| formula | symmetry | case | method | remark | ²⁷Al CQ [MHz] | atomic spin population (Voronoi partitioning) [electrons] |
|---|---|---|---|---|---|---|
| 2H-AlN | - | Al-site Tc (TcAl), charge -1, spin 5/2, about C3v symmetry, nucleus: Al with 4 N at 1.84 to 1.90 Å, 3.15 Å from the atom with the most spin, mean of 3 alike | r2SCAN on HSE06 geometries | - | -2.54 | 0.014 |
| theta-Al2O3 | #12 | Mg–Si defect pair (MgAl–SiAl), charge -1, spin 1/2, on the Al site with 4 O at a mean 1.77 Å and the Al site with 6 O at a mean 1.93 Å, about C1 symmetry, nucleus: Al with 4 O at 1.77 to 1.82 Å, 2.56 Å from the atom with the most spin | DD-PBE0 on HSE06 geometries | this charge is never the stable one | 5.45 | 0.162 |